Calculated properties

a shorted capacitor of tetragonal (P4mm) PbZr0.5Ti0.5O3 (001) between V(001) electrodes, 16 cation planes thick, ending in (Zr,Ti)O2 below and PbO above, ordered alloy, bcc V strained to fit the film, single domain, polarized toward the top interface / r2SCAN+rVV10 (remark: not checked against measurements; the electrode is strained by up to 5.3%; a band edge is near the Fermi level in r2SCAN+rVV10, so carriers may spill into the film) / out-of-plane electric field in the film (negative if it opposes the polarization): 1.5 MV/cm
monoclinic HfO2 (No. 14), defect pair of substitutional aluminum on the hafnium site and substitutional niobium on the hafnium site (Al_Hf–Nb_Hf), charge -1, spin 1/2, about C1 symmetry / HSE06 hybrid DFT / net spin on all the Al atoms: 0.00 electrons / net spin on all the Hf atoms: 0.04 electrons / net spin on all the Nb atoms: 0.76 electrons / net spin on all the O atoms: 0.20 electrons
tetragonal WSi2 (No. 139), solute Bi atoms, rich limits set by the pure elements or spontaneous vacancies, ignoring other compounds / PBEsol on r2SCAN geometries (remark: the same calculation in r2SCAN missed its lab check; may not be converged with the cell's size; this route is in doubt) / equilibrium activation energy of diffusion by Si vacancies, from its most stable site (W-rich): 1.54 eV / equilibrium activation energy of diffusion by Si vacancies, from its most stable site (Si-rich): 2.21 eV
amorphous oxide of In and Zn in the atomic ratio 2:1, In atom (bonded to 4 O; to 5 O without the defect; 2.29 Å from the defect) at an O vacancy holding one H (charge +1; as H on metal; the missing O was bonded to 3 In and 1 Zn; nearest metals In at 1.9 Å, In at 2.3 Å, In at 2.3 Å, Zn at 2.7 Å and In at 3.3 Å) / HSE06 on r2SCAN geometries (remark: such values missed their lab check, which had only other elements; a learned potential made the glass) / quadrupole coupling C_Q of ¹¹⁵In: 195 MHz
the gas-phase dissociative electron attachment e⁻ + GaCl2(NC4H8) → GaCl2⁻ + NC4H8, ligand: pyrrolidino / CCSD(T)//ωB97X-D3(BJ) (remark: not checked against measurements) / thermochemical threshold energy at 0 K: 0.19 eV
wurtzite Al0.75Sc0.25N alloyed with Si at 2.08% of the metal sites and C at 2.08% of the non-metal sites, stress-free, one quasi-random Al35Sc12SiCN47 cell, uniform polarization reversal through the layered hexagonal structure / r2SCAN meta-GGA (remark: the same calculation in r2SCAN+rVV10 missed its lab check; real films switch at far lower fields) / intrinsic coercive field from the path's steepest slope (forward): 18.1 MV/cm / intrinsic coercive field from the path's steepest slope (backward): 17.5 MV/cm
amorphous In-Ga-Zn oxide (In:Ga:Zn = 3:2:1), O atom (bonded to 2 In and 2 Zn at 1.97 to 2.21 Å), defect-free, quenched sample 3 / LAK on r2SCAN geometries (remark: such values missed their lab check; a learned potential made the glass) / quadrupole coupling C_Q of ¹⁷O: 2.69 MHz
bare GaN(10-10), ordered monolayer of the phosphonic acid C11H26NO3P (R-PO(OH)2 → RPO3H* + H*, R = 11-aminoundecyl, H* on a surface anion), 3.04 molecules per nm², 1 per cell / BEEF-vdW on rev-vdW-DF2 geometries (remark: this kind of calculation missed its lab check; such changes were mostly too negative; protons moved, so the layer isn't quite the equation's product) / change in work function on coating (the step in the vacuum level, with no band bending): -0.06 eV
GaN(1-100)–SiO2 interface structure, N dangling bond (backed by three Ga) (charge -1; 0.8 Å into the GaN from the interface; nearest its centre are N at 0.0 Å, Ga at 1.8 Å and Ga at 1.8 Å) in a stack / PBEsol on HSE06 geometries (remark: atoms' shifts narrowly missed their lab check; one small model of the interface) / initial-state N 1s binding-energy shift caused by the defect (one atom 0.0 Å from the defect's centre): -2.18 eV / initial-state Ga 2p binding-energy shift caused by the defect (mean over 2 atoms 1.8 Å from the defect's centre): -1.03 eV / initial-state Ga 2p binding-energy shift caused by the defect (one atom 1.9 Å from the defect's centre): -1.03 eV / initial-state N 1s binding-energy shift caused by the defect (mean over 2 atoms 3.1 Å from the defect's centre, the lower in value of 2 sorts there): -0.64 eV / initial-state N 1s binding-energy shift caused by the defect (one atom 3.1 Å from the defect's centre, the higher in value of 2 sorts there): -0.54 eV / initial-state N 1s binding-energy shift caused by the defect (mean over 2 atoms 3.2 Å from the defect's centre, the lower in value of 2 sorts there): -0.59 eV
bare Si0.5Ge0.5(100) surface, buckled-dimer p(2×2) phase, etch step (*Ge)(*GeCl)(*Si)SiCl → (*Ge)(*Si)SiCl2 + *Ge (Cl moving from its neighbour; once the site has reacted with 1 Cl2), 1.22 nm² cell / r2SCAN+rVV10 (remark: one random arrangement of the alloy) / change in the cell's outward dipole (at the transition state, from the surface before the step): 0.10 e Å / Hirshfeld charge of the reacting Si atom (at the transition state): 0.12 e / Hirshfeld charge of the reacting Ge atom (at the transition state): 0.09 e / Hirshfeld charge of the reacting Cl atom (at the transition state): -0.09 e / change in the cell's outward dipole (with the products adsorbed, from the surface before the step): 0.10 e Å
wurtzite ZnO containing 8.33 at.% cadmium relative to total cations, (0001) film at +2% biaxial strain, one quasi-random Zn44Cd4O48 cell, single domain / DFT-LDA (remark: the same calculation in r2SCAN+rVV10 missed its lab check) / piezoelectric constant d33,f of a clamped film (along its normal): 8.98 pm/V
cubic BN (No. 216), substitutional vanadium on the boron site, charge +1, spin 1/2, about D2d symmetry, nucleus: B with 4 N at 1.56 to 1.57 Å, 3.62 Å from the atom with the most spin, mean of 4 alike / HSE06 hybrid DFT (remark: in a test radical the isotropic part was over 25% off the all-electron value) / principal ¹¹B hyperfine value (smallest in size): -0.40 MHz / principal ¹¹B hyperfine value (middle in size): -0.43 MHz / principal ¹¹B hyperfine value (largest in size): 1.39 MHz / core-polarization part of the isotropic ¹¹B hyperfine coupling: 0.00 MHz
protolytic elimination of H2 from SiH2Cl2 + PH3 to form PH2SiHCl2 in the gas phase / PBE0-D3(BJ)//ωB97X-D3(BJ) (remark: the same calculation in ωB97M-V missed its lab check on activation energies) / activation enthalpy at 298 K (from separated reactants, singlet path): 198.0 kJ/mol
dried a-SiO2 with strained, exposed Si atoms and 1.4 free OH groups per nm², surface O atom (bonded to 2 Si, and to Zr of the adsorbate; 0.7 Å below the adsorbate-free surface's top heavy atom) beside intact adsorbed Zr(NMe2)4, coverage 0.69 per nm² / r2SCAN ΔSCF on r2SCAN+rVV10 geometries (remark: its lab check passed, but had no case like this; one small patch, and a learned potential made the glass; the surface is metastable, as it has a lower form) / core-level O 1s binding energy (from the vacuum level of the adsorbate-free surface, calibrated to one measured line): 536.97 eV / core-level O 1s binding-energy shift (relative to the substrate's own line): -1.20 eV / initial-state part of the O 1s shift (relative to the substrate's own line): -0.27 eV / final-state (screening) part of the O 1s shift (relative to the substrate's own line): -0.93 eV
hexagonal VN (No. 187), interstitial tantalum atom (Ta_i) / PBEsol on r2SCAN geometries (remark: not checked against measurements; it pushes an atom of V off its site) / solution energy (against bulk Ta): 9.83 eV
Ru(0001), with a full layer of H in fcc hollows, C atom (in C8H23N2Si; bonded to 3 H and C; 4.0 Å above the adsorbate-free surface's top heavy atom; one of 2 alike) of reacted SiH2(NEt2)2 (turned into C8H23N2Si (with H from the slab, on Ru)), coverage 0.63 per nm² / r2SCAN ΔSCF on r2SCAN+rVV10 geometries (remark: its lab check passed, but had no case like this; other products may be lower; the hole is probably overscreened in this small cell) / core-level C 1s binding energy (from the Fermi level, calibrated to one measured line): 285.79 eV
amorphous indium gallium zinc oxide with an atomic ratio of In:Ga:Zn = 1:2:1, H atom (of a hydroxyl; nearest O at 1.001 and 1.65 Å; its O has Ga at 1.89 Å (which has 5 O), Ga at 2.05 Å (5 O)) at interstitial H (charge +1; as a hydroxyl; nearest metals Ga at 2.4 Å, Ga at 2.4 Å, Zn at 2.6 Å, Zn at 2.7 Å and In at 2.8 Å) / HSE06 on r2SCAN geometries (remark: such values missed their lab check, which had only other elements; a learned potential made the glass) / quadrupole coupling C_Q of ²H: 0.188 MHz / field-gradient asymmetry η: 0.09
wurtzite AlN (P63mc), interstitial As, neutral, 1 unpaired electron, 1e20 defects/cm³, averaged over directions / PBEsol (partly with r2SCAN force constants) + T-matrix and Boltzmann transport (remark: the same calculation in r2SCAN missed its lab check; leaves out scattering by the defect's spin or reorientation) / reduction of the lattice thermal conductivity at 300 K: 72 % / added thermal resistivity at 300 K: 8.1 m K/kW
interstitial O near SiO2 on polar Al0.25Ga0.75N faces, 0.5 Å into the amorphous SiO2 from interface 2, the N face, (000-1), of Al0.25Ga0.75N against SiO2, bonded to 1 Ga + 1 Si at charge +2, bonded to 1 Ga + 1 Si at charge -2 / HSE06 hybrid DFT (remark: one site in one model; its depth differs with its charge) / net spin moment (charge state -1): 1 μB / length of the O atom's shortest bond, to Si (charge state -1): 1.649 Å / intrinsic atomic orbital (IAO) charge of the O atom (charge state -1): -0.48 e / largest Hirshfeld spin of one atom, on O (charge state -1): 0.87 μB
bridged organosilica glass (SiCOH) with 25% CH2 and 75% O bridges (simulated as Si32C16O48H32), reaction Si-O + H2S → Si-SH + H-O of one molecule with one Si-O bond, at one 1.64 Å bond picked for a low transition state, with the attacked Si bonded to 3 O and 1 C, and the leaving O to 2 Si at an angle of 135° to the bond, with the molecule beside it, before it reacts / r2SCAN+rVV10 (remark: the glass is a bond-switching model) / distance from the attacked Si to the leaving O: 1.64 Å / distance from the attacked Si to the molecule's S: 4.16 Å / distance from the molecule's S to the transferred H: 1.34 Å / distance from the leaving O to the transferred H: 2.40 Å
monoclinic YAl3N4 (No. 8), interstitial lithium atom (Li_i), an ordered alloy, in the growth that favours it most, with chemical potentials relative to the elements of 0 eV for Li / r2SCAN with HSE06 band edges (remark: a lower state may be missing; not checked against measurements) / formation energy with Fermi level at valence band top (charge +1): -2.21 eV / formation energy with Fermi level at valence band top (charge -1): 5.51 eV / formation energy with Fermi level in mid gap: -0.36 eV
amorphous In-Ga oxide (In:Ga = 1:2), O atom (bonded to 2 In and 1 Ga at 1.85 to 2.18 Å), defect-free, quenched sample 7 / LAK on r2SCAN geometries (remark: such values missed their lab check; a learned potential made the glass) / quadrupole coupling C_Q of ¹⁷O: -2.58 MHz
4H-SiC(0001) with one OH on every top-layer Si atom, ordered monolayer of the silanetriol C11H26O3Si (O-H* + R-Si(OH)3 → O-Si(OH)2R* + H2O, R = undecyl), 4.88 molecules per nm², 2 per cell / rev-vdW-DF2 (remark: this kind of calculation missed its lab check; on the hexagonally stacked one of this polytype's two terraces; the silanes aren't cross-linked) / monolayer thickness (from the uncoated surface's top atom to the molecules', not counting H): 13.8 Å
gaseous MoMeCl, name: chloro(methyl)molybdenum / binary-encounter-Bethe (BEB) theory on G0W0 levels//ωB97X-D3(BJ) (remark: not checked against measurements) / peak total electron-impact ionization cross section: 13.4 Å² / electron energy at the peak of the ionization cross section: 66 eV